With PBEsol+D3(BJ), we obtain for ordered Ba0.25Ca0.75Te [Cmmm] a calculated band gap of 1.42 eV.
Calculations on CaK2S4Zr [P2/m] with PET-OMat-S (machine-learned potential) yield a formation energy of -1.65 eV/atom.
Calculations on ordered Hg0.25Cd0.75S0.75Te0.25 [R3m] with Stillinger-Weber (force field) yield a shear modulus (Hill average) of 29.38 GPa, a Young's modulus (Hill average) of 75.05 GPa, an elastic constant C11 of 95.20 GPa, an elastic constant C12 of 34.23 GPa, an elastic constant C13 of 35.28 GPa and an elastic constant C33 of 105.8 GPa.
Calculations on ordered Ba0.5Ca0.5SbN [P-4m2] with r²SCAN+SOC yield a volume of 22.1 Å³/atom.